DFT results

## As dangling bond (backed by two Ga and one Al) with added NH2 near the interface of Al2O3 on As-terminated GaAs(001), 1.0 Å into the GaAs from interface 2, the lower As-terminated (001) face of GaAs against Al2O3
HISS results
remark: one site in one model; one charge is only metastable; a lower structure may be missing; the passivant also bonds to other atoms; includes a wider rearrangement of the stack; the same calculation in HSE06 missed its lab check
Fermi level position above the GaAs VBM where the stable charge state changes between +2 and 0: -0.68 eV
Fermi level position above the GaAs VBM where the stable charge state changes between +1 and 0: -1.50 eV